DFT results

[HSE06@PBE] WLa2O6 (I-42m), +2% biaxial strain in the (001) plane: theoretical band gap = 5.84 eV